Calculated properties

Task: estimate the harmonic transition-state theory on optB88-vdW//rev-vdW-DF2 result for Si2H6* dissociation into SiH3SiH2* and H* on the Si-terminated (112) surface of tetragonal WSi2 with 16.9 preadsorbed F atoms per nm² (surface cell area 1.24 nm²) (remark: the same calculation in rev-vdW-DF2 missed its lab check on clean surfaces' barriers; the surface itself rearranges; the layer rearranges into a lower form than its reference; the layer has a lower arrangement that the search missed; counts from the reactant's rearranged layer; the top may be too high, as its layer is in a higher form than the reactant's; may include a further rebuilding of the surface).
Answer: 200 °C forward rate constant, log10(k/s⁻¹) -5.3, 300 °C forward rate constant, log10(k/s⁻¹) -2.3, 400 °C forward rate constant, log10(k/s⁻¹) -0.3 and log10(k_rev/s⁻¹) at 300 °C, per site at unit coverages 3.5

Q: What does transition-state theory on RPBE//r2SCAN+rVV10 give for the reaction N-H* + GaCl3 → N-GaCl2* + HCl (first ligand exchange) on (NH2 + H)/GaN(10-10) at a coverage of one NH2 on each surface Ga and one H on each surface N (0.99 nm² supercell) (remark: r2SCAN+rVV10 missed its lab check on barriers)?
A: The common logarithm of the rate coefficient in s⁻¹ for reaction from the adsorbed state at T = 100 °C is 5.0, the common logarithm of the rate coefficient in s⁻¹ for reaction from the adsorbed state at T = 200 °C is 6.5, the common logarithm of the rate coefficient in s⁻¹ for reaction from the adsorbed state at T = 300 °C is 7.5 and the common logarithm of the rate coefficient in s⁻¹ for reaction from the adsorbed state at T = 400 °C is 8.1.

Q: What does r2SCAN+rVV10 with HSE06 band edges give for a Re_{Bi} center in BiSbTe3 (space group P2/m) (ordered alloy, chemical potentials referenced to the elemental phases) (remark: an unsure finite-size correction; not checked against measurements)?
A: The energy of defect formation with the Fermi level at the gap centre is 2.12 eV and the ground-state defect charge for E_F − E_V = E_g/2 is 1 e.

Q: What does DFT (r2SCAN) give for an O atom (bonded to 3 In and 1 Ga; 3.86 Å from the defect) at an O vacancy (charge 0; the missing O was bonded to 1 In and 2 Zn; nearest metals Zn at 1.7 Å, Zn at 1.8 Å, In at 1.8 Å, In at 3.2 Å and Ga at 3.5 Å) in a-InGaZnO (In:Ga:Zn = 3:1:2) (remark: such values missed their lab check; a learned potential made the glass)?
A: The ¹⁷O NMR quadrupolar coupling parameter C_Q is -2.49 MHz and the quadrupolar asymmetry parameter η_Q is 0.77.

Task: estimate the ωB97M-V/SMD//B3LYP-D4 result for the first transition state in the aqueous cleavage of the Si-Si bond of Si(OH)3-Si(SiH3)2GeH3 (a cluster model of SiGe) by F⁻ (3 further explicit waters, etchant at 1 mol/L, associative path; at this point: Si-F forms).
Answer: WBI(Si–Si_leaving) 0.84, IAO charge on the central Si atom 1.59 e, IAO charge on the leaving Si -0.23 e and Si-F Wiberg bond order (forming bond) 0.20

Task: estimate the G0W0@ωB97X-D3(BJ)//ωB97X-D3(BJ) result for gaseous Si(SiH3)Cl2 (name: dichloro(silyl)silicon) (remark: not checked against measurements).
Answer: E_B of occupied level 13 (numbered from the HOMO, degenerate levels grouped) 18.8 eV, E_B of occupied level 14 (numbered from the HOMO, degenerate levels grouped) 25.2 eV and E_B of occupied level 15 (numbered from the HOMO, degenerate levels grouped) 25.9 eV

Q: What does hybrid DFT (HSE06) give for Be on Ga's site next to Be on Ga's site in beta-Ga2O3 (space group C2/m) (charge -1, spin 1/2, on the Ga site with 4 O at a mean 1.84 Å and the Ga site with 4 O at a mean 1.84 Å, about Cs symmetry, nucleus: O with 3 Ga at 1.84 to 1.94 Å, 2.64 Å from the atom with the most spin)?
A: The isotropic hyperfine parameter a for ¹⁷O is -14.5 MHz, the anisotropic part b of the ¹⁷O hyperfine interaction (A∥ = a_iso + 2b) is -10.5 MHz, the ¹⁷O quadrupole coupling constant is 5.19 MHz, the electric field gradient asymmetry parameter is 0.03, the ∫(ρ↑ − ρ↓) dV over the atom's Voronoi cell is 0.057 electrons and the s-orbital spin population in the atom's PAW sphere is 0.002 electrons.

Task: estimate the transition-state theory on PBEsol result for a lone Pd adatom at a step of Rh(100) whose edge runs along a close-packed row (remark: the same calculation in r2SCAN+rVV10 missed its lab check on barriers).
Answer: terrace hopping rate per path at 25 °C 0.0084 s⁻¹, terrace hopping rate per path at 100 °C 7.1 s⁻¹, terrace hopping rate per path at 250 °C 15000 s⁻¹ and terrace hopping rate per path at 400 °C 1.1e+06 s⁻¹

Q: What does LAK on r2SCAN geometries give for an O atom (neighbours Ga at 1.83 Å (which has 4 O), In at 2.09 Å (6 O), In at 2.27 Å (6 O); 2.55 Å from the defect) at an O vacancy with one H 2.1 Å away (charge -1; as H on metal; the missing O was bonded to 1 In and 3 Zn; the metals nearest to the vacant site are Zn at 1.6 Å, Zn at 1.9 Å, In at 2.0 Å, Zn at 2.7 Å and Zn at 3.3 Å) in a-InGaZnO (In:Ga:Zn = 3:1:1) (remark: such values missed their lab check; a learned potential made the glass; it may ionize in a larger cell; metals trap two of the electrons, and in HSE06 such forms are almost never as stable as charge +1)?
A: The ¹⁷O NMR quadrupolar coupling parameter C_Q is 3.29 MHz and the quadrupolar asymmetry parameter η_Q is 0.80.

Task: estimate the RPBE on r2SCAN geometries result for an In_{i} center in AlNTi2 (space group P63/mmc) (remark: not checked against measurements; it pushes an atom of Al off its site).
Answer: dissolution energy of In, referenced to bulk In 2.66 eV

Q: What does DFT (r2SCAN) give for the Hf_{Al}-V_{O} associate in alpha-Al2O3 (net charge +1 e) (remark: such values missed their lab check)?
A: The O 1s binding-energy shift from the defect-free crystal in the initial-state approximation (average of 2 atoms 3.0 Å from the defect center) is 0.43 eV, the initial-state shift in O 1s core-electron binding energy (ΔCEBE) from its perfect-crystal value, for a single atom 3.2 Å from the defect center is 0.58 eV and the initial-state shift in O 1s core-electron binding energy (ΔCEBE) from its perfect-crystal value, for a single atom 3.3 Å from the defect center is 0.44 eV.

Q: What does ωB97M-V//ωB97X-D3(BJ) give for the initial complex formed by YCl3 and Si2Cl6 en route to Y(SiCl3)Cl2 and SiCl4 via gas-phase silylation (in the singlet electronic state) (remark: not checked against measurements)?
A: The ΔH_298 with respect to the isolated reactants is -61.9 kJ mol⁻¹.

Task: estimate the HISS result for a-SnO2 containing one V_O (site-averaged) (remark: a learned potential made the glass; leaves out levels buried in the valence band, so may be too shallow; some of its traps are shallow in r2SCAN, and may ionise in a larger cell).
Answer: E_d − E_C (filled KS defect level), q = 0 -1.42 eV

Task: estimate the ωB97M-V/SMD//B3LYP-D4 result for attack by H2O2, with retention of its O–O bond, that ruptures the Hf–O bond of a Hf(OH)F2-OHf(OH)3 cluster representing HfO2 in aqueous medium (3 additional explicit water molecules, 1 M etchant, alternative to the lowest pathway found, incoming group binds to the metal first) (remark: this method missed its lab check; the metal has fewer neighbors than in many solids, so may react far more easily than its film; the metal may hold too few waters; ωB97M-V's barriers on metals are below measured ones; forms with a further bridge, which can be much lower, were left out).
Answer: overall free-energy barrier ΔG‡ (25 °C, largest climb from the reactants or any earlier minimum) 73.3 kJ mol⁻¹

Task: estimate the RPBE on r2SCAN geometries result for a Ni_{C} center in CZr (space group Fm-3m) (remark: not checked against measurements).
Answer: Ni impurity formation energy, referenced to bulk Ni and diamond 2.90 eV

Q: What does hybrid DFT (HSE06) give for complex of one oxygen vacancy and 2 hydrogen atoms near the a-SiO2/a-InGaZnO4 interface (at a depth of 5.6 Å in amorphous SiO2 from interface 1) (remark: one site in one model; includes a wider rearrangement of the stack; an unsure charge correction; the passivant doesn't stay bonded at the defect; not checked against measurements)?
A: The E_bind (>0 if bound) with respect to 2 separate H_i at 4.1 Å inside a-SiO2, E_F at the a-InGaZnO4 valence-band maximum is 0.21 eV, the energy gained by binding 2 separate interstitial H atoms from 4.1 Å into a-SiO2 (positive if bound), E_F at the middle of the a-InGaZnO4 band gap is 0.21 eV and the binding energy relative to 2 separated H interstitials 4.1 Å deep in amorphous SiO2 (positive for binding), with the Fermi level at the a-InGaZnO4 CBM is 0.21 eV.